Computed values

## Al [Fm-3m], substitutional W atom
optB86b-vdW on r2SCAN geometries results
remark: not checked against measurements
solution energy (against bulk W): -0.14 eV

## In-Ga-Zn oxide (amorphous, 3:1:2 metal atomic ratio), Zn atom (bonded to 4 O; 3.96 Å from the defect) at interstitial H (charge +1; as a hydroxyl; nearest metals Zn at 2.5 Å, In at 2.5 Å, In at 2.8 Å, In at 2.9 Å and Ga at 2.9 Å)
HSE06 on r2SCAN geometries results
remark: such values missed their lab check; a learned potential made the glass
quadrupole coupling C_Q of ⁶⁷Zn: 16.8 MHz

## Ga2O3 (amorphous), Ga atom (bonded to 4 O; to 5 O without the defect; 2.36 Å from the defect) at an O vacancy (charge +2; the missing O was bonded to 3 Ga; nearest metals Ga at 2.4 Å, Ga at 2.5 Å, Ga at 2.7 Å, Ga at 3.1 Å and Ga at 3.7 Å)
r²SCAN results
remark: such values missed their lab check; a learned potential made the glass; includes a lasting rearrangement of the glass
quadrupole coupling C_Q of ⁷¹Ga: 16.9 MHz
field-gradient asymmetry η: 0.44

## In-Ga-Zn oxide (amorphous, 1:4:1 metal atomic ratio), O atom (bonded to 1 In and 2 Ga at 1.90 to 2.08 Å), defect-free, melt-quenched sample 5
HSE06 on r2SCAN geometries results
remark: such values missed their lab check; a learned potential made the glass
quadrupole coupling C_Q of ¹⁷O: 5.79 MHz

## defect complex of C_O and H near the interface of amorphous HfO2 on amorphous InGaZnO4, depth in a-InGaZnO4 = 0.9 Å, relative to interface 1
r²SCAN results
remark: one site in one model; one charge is only metastable; the glass itself may hold the carrier; includes a wider rearrangement of the stack; an unsure charge correction; the same calculation in HSE06 missed its lab check
transition level above valence band of amorphous InGaZnO4 (+5/+4): 2.48 eV
transition level above valence band of amorphous InGaZnO4 (+5/+3): 1.90 eV

## substitutional Ru at the Si site 0.4 Å below the Sc-terminated ScSi(010) surface, c < a < b setting
rev-vdW-DF2 results
remark: this method missed its lab check on pure metals
substitution energy (Ru taken from solid Ru, Si returned to solid Si): 1.16 eV

## CH3C(O)2CHC(CH2)O adsorbed on Rh(100)
RPBE//rev-vdW-DF2 results
remark: the same calculation in rev-vdW-DF2 missed its lab check
formation energy (against CH4(g), H2O(g) and H2(g)): 7.52 eV

## OH/H-terminated Si(100)-(2×1) (one of each per dimer, all OH on the same side of the dimer row), P atom (in Cl2P; bonded to 2 Cl, and to Si of the surface) of reacted PCl3 (split into Cl2P (on Si) and Cl (on Si)), coverage 0.85 × 10¹⁴ cm⁻²
r2SCAN ΔSCF on r2SCAN+rVV10 geometries results
remark: its lab check passed, but had no case like this; the surface is metastable, as it has a lower form; other products may be lower; less sure, as electrons probably drifted into a level that the hole pulls down
core-level P 2p3/2 binding energy (from the vacuum level of the adsorbate-free surface, calibrated to one measured line): 136.02 eV

## β-Si3N4, Mg on the Si site adjacent to P on the Si site, charge +1, spin 1, about C1 symmetry, nucleus: Si with 4 N at 1.71 to 1.74 Å, 4.57 Å from the atom with the most spin
r2SCAN on HSE06 geometries results
net spin on the atom (in its Voronoi cell): -0.004 electrons

## BN [F-43m], Zn on B's site, charge 0, spin 1/2, about C3v symmetry, nucleus: B with 4 N at 1.53 to 1.57 Å, 1.53 Å from the atom with the most spin, mean of 3 alike
PBEsol on HSE06 geometries results
isotropic ¹¹B hyperfine coupling a: -8.00 MHz
axial ¹¹B hyperfine coupling b (A∥ = a + 2b): 0.92 MHz
quadrupole coupling eQVzz/h of ¹¹B: 0.26 MHz
net spin on the atom (in its Voronoi cell): 0.001 electrons

## rutile SnO2 [P42/mnm], Sc on Sn's site, charge 0, spin 1/2, about Cs symmetry, nucleus: Sn with 6 O at 2.06 to 2.08 Å, 4.8 Å from the atom with the most spin, mean of 2 alike
HSE06 results
remark: the isotropic part lacks core polarization
principal ¹¹⁹Sn hyperfine value (smallest in size): 14.3 MHz
principal ¹¹⁹Sn hyperfine value (middle in size): 16.5 MHz
principal ¹¹⁹Sn hyperfine value (largest in size): 16.6 MHz

## SiO2/Si(001) system with nitrogen incorporation, Si atom (bonded to 2 O at 1.62 to 1.66 Å and 2 Si at 2.34 Å; bonded to the added O; 1.3 Å into the Si from the interface) at a regular Si-Si bond with added O (charge 0; 1.1 Å into the Si from the interface) in a stack
PBEsol ΔSCF on HSE06 geometries results
remark: atoms' shifts narrowly missed their lab check; one small model of the interface; the frozen core made Si's shifts 12% too large in test molecules
core-level Si 2p binding-energy shift (relative to the same atom without the defect): 0.59 eV
initial-state part of the Si 2p shift (relative to the same atom without the defect): 0.18 eV
final-state (screening) part of the Si 2p shift (relative to the same atom without the defect): 0.41 eV

## amorphous ternary oxide containing gallium and zinc in a mole ratio of 1 to 2, Zn atom (bonded to 4 O; 3.67 Å from the defect) at an O vacancy holding one H (charge +1; as H on metal; the missing O was bonded to 1 Ga and 3 Zn; nearest metals Ga at 1.7 Å, Zn at 2.2 Å, Zn at 2.3 Å, Zn at 2.6 Å and Zn at 3.4 Å)
HSE06 on r2SCAN geometries results
remark: such values missed their lab check; a learned potential made the glass
quadrupole coupling C_Q of ⁶⁷Zn: -11.6 MHz

## inward diffusion of N at the Cu(110) surface, 1.8 N atoms/nm², from its most stable site up to 2.15 Å deep to that 2.15 to 4.3 Å deep
r2SCAN+rVV10 on rescaled rev-vdW-DF2 geometries results
remark: the same calculation in rev-vdW-DF2 missed its lab check; a host atom moved far off its site; a whole plane shifted sideways, so it may depend on the slab's size
overall barrier (without zero-point energy): 1.19 eV

## cubic GaP, Si on the Ga site adjacent to Si on the Ga site, charge +1, spin 1/2, about C2v symmetry, nucleus: P with 1 Si at 2.27 Å and 3 Ga at 2.37 to 2.39 Å, 2.27 Å from the atom with the most spin, mean of 2 alike
r2SCAN on HSE06 geometries results
net spin on the atom (in its Voronoi cell): 0.071 electrons

## SiC [P63mc], Li_i at the 90° C-core Shockley partial in the basal plane, 4H polytype, Burgers vector 1/3⟨1-100⟩, line along ⟨11-20⟩, glide plane (0001), core structure: glide set, with the single-period reconstruction, one defect per 12.3 Å of line
r²SCAN results
remark: this method missed its lab check in Si; the clean core has a lower form, which was corrected for
binding energy to the dislocation (positive if they attract, charge +1): 0.85 eV